| crystal | space group | system | functional | remark | result |
|---|---|---|---|---|---|
| Re | P63/mmc | dissolved Mn | PBEsol on r2SCAN geometries | the same calculation in r2SCAN missed its lab check on differences between solutes | equilibrium activation enthalpy of vacancy-assisted diffusion, with its most stable site as the zero of energy 5.03 eV |
| a-GeSe2 | - | one CH4 molecule, at one cell's bottleneck, in a ring of 10 Ge and 10 Se atoms, centred 2.56 Å from the nearest atom of the undisturbed glass, closest contact H to Se 2.61 Å, at the transition state | r2SCAN+rVV10 | a learned potential made the glass | overall charge on the molecule by Bader partitioning -0.04 e; length of the molecule's longest bond 1.092 Å; maximum host-atom displacement 1.05 Å; glass strain energy 0.47 eV |
| substitutional C on the Si site near the interface of SiO2 on the polar faces of 4H-SiC, model 3 | - | 4H-SiC(0001) Si face against SiO2, interface 1, 3.2 Å into the 4H-SiC, 4 C nearest neighbours | DFT-HSE06 | one site in one model; this method missed its lab check | Fermi contact term of the C-13 hyperfine interaction on the highest-spin-density atom, charge state -1 191.5 MHz |
| Q³ α-cristobalite SiO2(101) surface (4.9 SiOH nm⁻²) | - | band of the Si-O stretch of O bonded to Mo and Si (mixed with the Mo-O stretch of O bonded to Mo and Si; rock of CH3 bonded to C; one mode per cell) at the reacting site after the step O-MoCl4* + AlEt3 → O-MoEtCl3* + AlEt2Cl (earlier: MoCl5 binds at O-H and loses Cl as HCl), simulation cell of 1.6 nm² | r2SCAN+rVV10 | the product may have lower forms | mean internuclear distance r of the bonds taking part in the stretch 1.662 Å; Cartesian force constant of the bonded pair projected onto the bond axis 16.3 eV/Å²; portion of the band attributable to the stated motion 28 % |